At the PBEsol ΔSCF on r²SCAN+rVV10 geometries level, a C atom (in C5H7O2; bonded to O and 2 C; one of 2 alike) of reacted acetylacetone (enol) (split into C5H7O2 (on Hf) and H (on O)) on clean amorphous HfO₂ surface (coverage 0.84 per nm²) (remark: its lab check passed, but had no case like this; one small patch, and a learned potential made the glass; other products may be lower; less sure, as electrons probably drifted into a level that the hole pulls down) shows a binding energy Eb of the carbon 1s level with respect to the vacuum level of the surface without adsorbates (calibrated to one measured line) of 292.94 eV. According to r²SCAN ΔSCF on r²SCAN+rVV10 geometries, a C atom (in a molecule with no bond to the surface; bonded to N and 3 C; one of 2 alike) of intact adsorbed Mo(NtBu)2(NMe2)2 on α-cristobalite SiO2(101) with 2.4 OSiMe3 and 2.4 OH per nm² (coverage 0.61 per nm²) (remark: its lab check passed, but had no case like this; one of several forms of this termination) has a binding energy Eb of the carbon 1s level with respect to the vacuum level of the surface without adsorbates (calibrated to one measured line) of 290.30 eV. At the r²SCAN ΔSCF on r²SCAN+rVV10 geometries level, a C atom (in C2H3O2, which has no bond to the surface; bonded to 3 H and C) of reacted acetic acid (split into C2H3O2 (with no bond to the surface) and H (on N)) on AlN(10-10) with one NH₂ on each surface Al atom and one H on each surface N atom (coverage 1.08 per nm²) (remark: its lab check passed, but had no case like this; other products may be lower) shows a binding energy Eb of the carbon 1s level with respect to the vacuum level of the surface without adsorbates (calibrated to one measured line) of 289.15 eV. According to HSE06 ΔSCF on r²SCAN+rVV10 geometries, a C atom (in C2H7GaNO; bonded to 3 H and N; one of 2 alike) of the adsorbed product of the step O-Ga(NMe2)2* + H2O → O-Ga(NMe2)(OH)* + HNMe2 (earlier: Ga(NMe2)3 monomer binds at O-H and loses NMe2 as HNMe2) on amorphous InGaZnO₄ with 6.9 OH groups/nm² (coverage 0.86 per nm²) (remark: its lab check passed, but had no case like this; one small patch, and a learned potential made the glass; the surface is metastable, as it has a lower form; the product may have lower forms) has a binding energy Eb of the carbon 1s level with respect to the vacuum level of the surface without adsorbates (calibrated to one measured line) of 290.98 eV.